Simulation summary

| compound | symmetry | method | remark | result |
|---|---|---|---|---|
| Cs4SrCaMg2Bi4 | No. 1 | DFT-PBEsol | - | ΔE_f -0.62 eV atom⁻¹ |
| SrCoZnGa2 | No. 123 | MACE-MPA-0 (machine-learned potential) | - | elastic stiffness constant C44 23.40 GPa; ν (Hill average) 0.261; longitudinal wave velocity of the polycrystalline aggregate 4.543 km/s; S-wave velocity of the polycrystalline material 2.585 km/s; Θ_D (elastic) 314.4 K |
| TiPt2S3Se3 | No. 8 | rev-vdW-DF2 | - | V/N 20.4 A^3/atom |
| Sr2Li2CoO2Se2 | No. 139 | SevenNet-l3i5 (machine-learned potential) | doubtful: it relaxed to a cell whose proportions differ from the given one's by over 8% | lowest optical phonon frequency at Γ (imaginary shown as negative) -45.48 cm⁻¹ |